First-principles data

Compound, Space group, Case, Method, Remark, "Defect concentration giving Δκ_L/κ_L,0 = −10% at room temperature [per cm³]", "Defect concentration giving Δκ_L/κ_L,0 = −50% at room temperature [per cm³]"
ZnInGaO4, R3m, "Pt on Zn's site, ordered model, charge +2, 2 unpaired electrons, no free-carrier scattering, averaged over directions", PBEsol (partly with r²SCAN force constants) + T-matrix and Boltzmann transport, "the same calculation in r2SCAN missed its lab check on dopants that give free carriers; the defect's scattering is probably a little low; leaves out scattering by the defect's spin or reorientation; the real, disordered material conducts heat much less well", 8.8e+18, 2e+20